Calculated properties

GGA-PBEsol run on Ni3Pd2CuSn2 (Pm, No. 6), in the Ni3Au2CuSn2 lattice finished: density of states within about 0.2 eV of the Fermi energy = 0.600 states/eV per atom
GGA-PBEsol run on La4ZnAg5 (Amm2, No. 38) finished: lowest optical-branch frequency at the BZ center (negative for an imaginary mode) = 29.90 cm^-1